First-principles data

Q: What does r2SCAN give for CoNi2Si6 (10-10) in P-3m1, No. 164 (13.2 Å thick film) (remark: doubtful)?
A: The D(E) averaged from about 0.2 eV below to about 0.2 eV above E_F is 0.297 states/eV per atom.

Q: What does PBEsol give for Pt2Mo-type VNi2 (001) in Immm, No. 71 (11.3 Å thick film)?
A: The D(E) averaged from about 0.2 eV below to about 0.2 eV above E_F is 1.210 states/eV per atom.

Q: What does PBE give for NiIn2 in I4/mcm, No. 140 (remark: doubtful)?
A: The D(E) averaged from about 0.2 eV below to about 0.2 eV above E_F is 0.463 states/eV per atom.

Task: estimate the WC result for a (111) film of NbIr3 (about 9 Å thick).
Answer: D(E) averaged from about 0.2 eV below to about 0.2 eV above E_F 0.804 states/eV per atom